First-principles data

Formula & Space group & System & Method & Remark & Result \\
\hline
Zr$_{2}$Ir$_{4}$SnSi & Amm2 & (1+1) SL & r²SCAN & - & D(E) averaged from about 0.4 eV below to about 0.4 eV above E$_{F}$ 0.533 states/eV per atom \\
FeCoRuGe & P3m1 & (3+3) SL & TM & - & D(E) averaged from about 0.4 eV below to about 0.4 eV above E$_{F}$ 0.510 states/eV per atom; spin polarisation near the Fermi level 7.27 %; largest on-site spin moment 3.009 μ_B \\
RuCoCuGa & P4mm & - & LDA & - & D(E) averaged from about 0.4 eV below to about 0.4 eV above E$_{F}$ 1.133 states/eV per atom; spin polarisation near the Fermi level -34.04 %; largest on-site spin moment 1.067 μ_B \\
SrSb2 & P21/m & - & LDA & - & D(E) averaged from about 0.4 eV below to about 0.4 eV above E$_{F}$ 0.291 states/eV per atom \\
CsCl-type VRu & - & - & LAK & - & D(E) averaged from about 0.4 eV below to about 0.4 eV above E$_{F}$ 1.556 states/eV per atom \\
Sr$_{3}$Pb$_{3}$Sn$_{2}$O$_{2}$ & R-3m & (2+2) SL & PBEsol & - & D(E) averaged from about 0.4 eV below to about 0.4 eV above E$_{F}$ 0.323 states/eV per atom \\
YScAu$_{2}$Cd$_{2}$ & P4/mmm & (3+3) SL & r²SCAN & - & D(E) averaged from about 0.4 eV below to about 0.4 eV above E$_{F}$ 0.449 states/eV per atom \\
Cr$_{3}$Si & Pm-3n & - & rSCAN & - & D(E) averaged from about 0.4 eV below to about 0.4 eV above E$_{F}$ 0.645 states/eV per atom \\
Sr$_{2}$Pt$_{4}$SnGeSi$_{2}$ & P-4m2 & (1+1) SL & r²SCAN & doubtful: the cells may differ in a second way, such as a distortion that only some of them made, so their differences needn't come from the stated change & D(E) averaged from about 0.4 eV below to about 0.4 eV above E$_{F}$ 0.426 states/eV per atom \\
TiNiIn & P63/mmc & - & rMS-RPBEl & - & D(E) averaged from about 0.4 eV below to about 0.4 eV above E$_{F}$ 0.762 states/eV per atom \\
Sc$_{6}$BC & P2/m & (1+1) SL & PBEsol & doubtful: the average over energy may be far from the value at the Fermi level itself, and can even change the other way & D(E) averaged from about 0.4 eV below to about 0.4 eV above E$_{F}$ 1.228 states/eV per atom \\
CuAsSe & Pnma & - & LDA & - & D(E) averaged from about 0.4 eV below to about 0.4 eV above E$_{F}$ 0.153 states/eV per atom \\